Calculated properties

PbTiS<sub>2</sub>Se<sub>2</sub> (space group P3m1, trigonal) (in the unit cell of SnTiS<sub>2</sub>Se<sub>2</sub>) was studied in r2SCAN-L, where its density of states within about 0.4 eV of the Fermi level equals 0.308 states/eV per atom.
MoInO4 (space group I41md) was studied in DFT (LDA), where its density of states within about 0.4 eV of the Fermi level equals 0.487 states/eV per atom, its spin polarisation near the Fermi level equals 6.84 % and its largest spin moment on one atom equals 0.223 μB.
Within DFT-r2SCAN, Pt<sub>6</sub>SnPb<sub>5</sub> (space group R32, rhombohedral) ((0001) biaxial strain, ε = -2.25%) is found to have a density of states within about 0.4 eV of the Fermi level of 0.432 states/eV per atom, an energy relative to the unstrained cell of 14.68 meV/atom and a mean in-plane stress, positive in tension of -4.808 GPa.
NiTe5 (space group P2/m) was studied in HISS, where its density of states within about 0.4 eV of the Fermi level equals 0.301 states/eV per atom.
SrPd<sub>5</sub> (space group P6/mmm, hexagonal) was studied in vdW-DF2, where its density of states within about 0.4 eV of the Fermi level equals 0.981 states/eV per atom.
ZnCuIr<sub>4</sub>Sn<sub>4</sub> (space group C2/m, monoclinic) was studied in r2SCAN+SOC, where its density of states within about 0.4 eV of the Fermi level equals 0.447 states/eV per atom.
BaSrLaHfO<sub>6</sub> (space group Cm, monoclinic) was studied in DFT-PBEsol, where its density of states within about 0.4 eV of the Fermi level equals 0.877 states/eV per atom and its highest zone-centre vibration of the computed cell equals 680.6 cm⁻¹.
VPd3 (space group R-3m) was studied in LAK, where its density of states within about 0.4 eV of the Fermi level equals 1.092 states/eV per atom, its spin polarisation near the Fermi level equals 68.55 % and its largest spin moment on one atom equals 1.765 μB.
Zr2C (space group C2/m) was studied in DFT-HSE06, where its density of states within about 0.4 eV of the Fermi level equals 0.451 states/eV per atom.
Y<sub>2</sub>CoPtB (space group P4/mmm, tetragonal) was studied in DFT-PBEsol, where its density of states within about 0.4 eV of the Fermi level equals 0.662 states/eV per atom and its highest zone-centre vibration of the computed cell equals 868.6 cm⁻¹.
Sr<sub>2</sub>Ru<sub>4</sub>Si<sub>3</sub>Ge (space group Amm2, orthorhombic) was studied in DFT-r2SCAN, where its density of states within about 0.4 eV of the Fermi level equals 0.386 states/eV per atom, its highest zone-centre vibration of the computed cell equals 419.1 cm⁻¹ and its energy of mixing from SrRu2Ge2 and SrRu2Si2 in the I4/mmm structure equals -3.695 meV/atom.
Within DFT-r2SCAN, ScTe<sub>2</sub> (space group C2/m, monoclinic) is found to have a density of states within about 0.4 eV of the Fermi level of 0.335 states/eV per atom.